DFT results

- InGaZnO4 quenched into the amorphous state at 270 K ps⁻¹, O atom (bonded to 1 Ga and 2 Zn; to 2 Ga and 2 Zn without the defect; 3.20 Å from the defect) at interstitial H (charge -1; as H on metal; nearest metals Zn at 1.6 Å, Ga at 2.4 Å, Ga at 2.6 Å, Zn at 3.3 Å and Zn at 3.4 Å): HSE06 on r2SCAN geometries (remark: such values missed their lab check; a learned potential made the glass; usually not the lowest form at this charge; includes a lasting rearrangement of the glass) oxygen-17 quadrupolar coupling C_Q -5.25 MHz